Calculated properties

Within DD-RSH-CAM, a Gd dopant on an Y site (GdY) in trigonal yttrium oxide fluoride (remark: this charge state isn't settled) is found to have a displacement of Gd from the lattice site in charge state +2 of 0.08 angstrom.